DFT results

Compound; Space group; Case; Theory; Remark; Result
ordered MgS0.5Te0.5(110); #122; 8.6 Å film; MS1; -; EA 2.74 eV
Al5W; #182; Fe(Al) (site 2 of 3), 1 in 40; DFT-r2SCAN; -; "DOS within ~0.4 eV of EF 0.201 states/eV per atom; DOS spin polarization near EF -9.34 %; largest on-site spin moment 2.850 μ_B"
Al3NiCa3Si2; #189; -; HISS; doubtful; DOS within ~0.2 eV of EF 0.337 states/eV per atom
FeCo2Si; #225; Cu(Fe), 1 in 8; DFT-PBEsol; -; "DOS within ~0.4 eV of EF 0.903 states/eV per atom; DOS spin polarization near EF -56.33 %; net μ_spin per cell 38.75 μ_B; largest on-site spin moment 2.810 μ_B"
ZnSc3N(110); #63; 9.4 Å film; HISS; -; calculated bandgap 0.00 eV
CaRu2BSn2; #123; -; BEEF-vdW; -; DOS within ~0.4 eV of EF 0.366 states/eV per atom
Ti3Al7; C2/m; (110) surface, 7.5 Å film; r2SCAN+rVV10; -; calculated bandgap 0.00 eV
BiMg2SbN4; #31; -; B3LYP; -; calculated bandgap 2.09 eV
Pd2SrSiAs; #107; -; optPBE-vdW; -; DOS within ~0.4 eV of EF 0.500 states/eV per atom
Sc6WSb2; P31m; Mg substituting for Sc (11-fold site), 1 in 18; vdW-DF-cx; doubtful: it includes the strain energy of another functional's geometry; ΔE_sub 0.96 eV
GaAu2La2(100); #127; 7.9 Å film; DFT-HSE06; -; calculated bandgap 0.00 eV
Zn3CuPt(001); #15; 4.3 Å film; DFT-HSE06; doubtful: it includes the strain energy of another functional's geometry; specific surface energy 1.02 J/m²
Rh5Cr2V; #139; -; DFT-PBEsol; -; "lattice parameter a 5.302 angstrom; unit-cell edge length c 7.374 angstrom; mass per unit volume 10.72 g/cm³; mean NN distance 2.629 angstrom; average distance between Rh and its 12 nearest neighbours 2.637 angstrom"
Hf3Ni2Si3Ge; Cm; -; DFT-PBEsol; -; calculated bandgap 0.00 eV
Al2WTi3C2; #156; Va(C)× (next to 6 Ti), 32-atom cell, from the pure elements; PET-OMAD-S (machine-learned potential); -; energy of formation 2.99 eV
V7Co; Im-3m; Mo substituting for V (next to 8 V), 1 in 28; DFT-HSE06; -; DOS within ~0.4 eV of EF 0.852 states/eV per atom
SnAg2BaS3Se; #1; -; SCAN0; -; calculated bandgap 2.00 eV
ordered MoS0.25Se0.25Te1.5; #8; Va(Te)× (site 5 of 6), 24-atom cell, from the pure elements; r2SCAN+SOC; doubtful: it includes the strain energy of another functional's geometry; energy of formation 2.43 eV
W3LuLaO12; #9; -; LAK; -; median ħω of optical transitions 8.646 eV
WPtSrO6; #149; Va(O)×, 27-atom cell; DFT-HSE06; -; "average nearest-neighbor outward relaxation at the defect site 0.033 angstrom; max. displacement of host atoms 0.510 angstrom"
L10 NiCo(110); #123; 6.9 Å film; rMGGAC; doubtful: the run may have ended in a false, metastable or unconverged electronic or spin state; "DOS within ~0.2 eV of EF 0.896 states/eV per atom; DOS spin polarization near EF -73.03 %; largest on-site spin moment 2.141 μ_B"
GaRhMg; #157; -; vdW-DF; -; DOS within ~0.4 eV of EF 0.384 states/eV per atom
CaCu2Sb2O4Se2; I4/mmm; neutral Cu vacancy, 44-atom cell, from the pure elements; MACE-MPA-0 (machine-learned potential); doubtful: it includes the strain energy of another functional's geometry; energy of formation 0.68 eV
Co2BaSi2; #139; -; MACE-MPA-0 (machine-learned potential); -; bulk modulus 80 GPa